Computed values

rev-vdW-DF2 predicts that an ordered monolayer of the phosphonic acid C11H26NO3P (R-PO(OH)2 → RPO3H* + H*, R = 11-aminoundecyl, H* on a surface anion) on pristine α-Al2O3(0001) (remark: this kind of calculation missed its lab check; at one density or more, protons moved, so the layer isn't quite the equation's product; at one density or more, includes a rearrangement of the surface) has a most stable coverage by energy per molecule (among 2.56, 3.41 and 5.11) of 2.56 molecules/nm². LAK on r2SCAN geometries gives a Ga atom (bonded to 5 O; to 4 O without the defect; 2.43 Å from the defect) at interstitial H (charge -1; as a hydroxyl; nearest metals Ga at 2.4 Å, Ga at 2.5 Å, Ga at 2.9 Å, Ga at 3.0 Å and Ga at 3.2 Å) in amorphous gallium zinc oxide with an atomic Ga:Zn ratio of 5:1 (remark: such values missed their lab check; a learned potential made the glass; metals trap two of the electrons; includes a lasting rearrangement of the glass) a NQCC C_Q for Ga-71 of -10.7 MHz.